Computed values

r²SCAN molecular dynamics run on CH3-functionalized amorphous SiO2 (4.1 Si-CH3 per nm²), one impact of a neutral 25 eV Xe atom, along the surface normal, aiming point 0.1 Å from the uppermost Si atom, trajectory missing H 1.7 Å above the top by 1.28 Å and C 0.8 Å above the top by 1.40 Å, 0 K slab, depth d > 0 below the host's highest atom, d < 0 above it (remark: one trajectory, not a mean; a learned potential made the glass) finished: distance from the projectile to its nearest atom (at 1.3 fs) = 3.35 Å, distance from the projectile to its nearest atom (at 11.8 fs) = 2.79 Å, distance from the projectile to its nearest atom (at 22.3 fs) = 2.35 Å, distance from the projectile to its nearest atom (at 32.8 fs) = 2.33 Å, distance from the projectile to its nearest atom (at 44.8 fs) = 2.38 Å, distance from the projectile to its nearest atom (at 56.8 fs) = 2.16 Å